Simulation summary

According to r2SCAN+D3(BJ), cinnabar (HgS) (P3221) (remark: doubtful) has an enthalpy of formation of -0.27 eV atom⁻¹. In experiments on it, the formation enthalpy is -58.2 kJ/mol, or -0.302 eV/atom (α (cinnabar), 298 K).

At the r2SCAN+SOC level, rhombohedral Ga2In3N4As (R3m) shows an enthalpy of formation of -0.15 eV atom⁻¹.

According to DFT (PBEsol), Nb4MoSi (Cmmm) has an enthalpy of formation of -0.19 eV atom⁻¹.

According to BEEF-vdW, monoclinic ordered Mg0.5Cd0.25Zn0.25Te (Cm) has an enthalpy of formation of -0.66 eV atom⁻¹.

According to SevenNet-l3i5+D3(BJ) (machine-learned potential), tetragonal AgH2N (P-421m) has an enthalpy of formation of 0.15 eV atom⁻¹.

According to PET-OMAD-S (machine-learned potential), cubic Mo2TiNb (F-43m) has an enthalpy of formation of -0.09 eV atom⁻¹.

According to r2SCAN meta-GGA, Pb8S3Se4Te (R3m) has an enthalpy of formation of -0.66 eV atom⁻¹.

At the SevenNet-0 (machine-learned potential) level, trigonal Bi2Cu2LaBa (P-3m1) shows an enthalpy of formation of -0.63 eV atom⁻¹.

According to rMS-RPBEl, tetragonal AgCuZr4 (P4/mmm) has an enthalpy of formation of -0.15 eV atom⁻¹.

At the DFT (PBEsol) level, tetragonal BiCa4S2I (I4/mmm) shows an enthalpy of formation of -1.58 eV atom⁻¹.

At the PET-OMat-S (machine-learned potential) level, rhombohedral GaSc3LuN5 (R3m) shows an enthalpy of formation of -1.55 eV atom⁻¹.

At the PET-OMat-S (machine-learned potential) level, K2TlGaSe6 (Cm) shows an enthalpy of formation of -0.49 eV atom⁻¹.

At the HSE06 hybrid DFT level, hexagonal WSnS2Se2 (P-6m2) (remark: doubtful: it includes the strain energy of another functional's geometry) shows an enthalpy of formation of -0.31 eV atom⁻¹.

At the RPA@r2SCAN level, HgSnSe2 (P4/mmm) shows an enthalpy of formation of -0.27 eV atom⁻¹.

According to AM05, rhombohedral Sc2SbSe (R-3m) has an enthalpy of formation of -1.29 eV atom⁻¹.

At the r2SCAN meta-GGA level, tetragonal ordered In0.6Al0.4As (I-4m2) shows an enthalpy of formation of -0.47 eV atom⁻¹.